formula; space group; case; method; result
silicon(IV) oxide; Ima2; -2.4% biaxial strain in the (001) plane; PBEsol; "longest distance from O to its first shell of neighbours 1.625 Å; strain normal to the (001) plane -0.267 %"
Cr3SiO8; Pmmm; +2.4% uniaxial strain along [001]; PBE; "longest distance from O to its first shell of neighbours 2.036 Å; mean transverse strain -0.245 %"
GeSi2O6; C222; -3% biaxial strain in the (001) plane; PBEsol; "longest distance from O to its first shell of neighbours 1.726 Å; strain normal to the (001) plane 3.616 %"
copper monoxide; Cmce; +2.4% biaxial strain in the (001) plane; r2SCAN+rVV10; longest distance from O to its first shell of neighbours 2.007 Å